Formula; Space group; Case; Method; Calculated energy band gap [eV]
SnCdS; Cmcm; at 1 gigapascals; rev-vdW-DF2; 0.00
AuAlSnSe4; I-4; -; HSE06; 1.51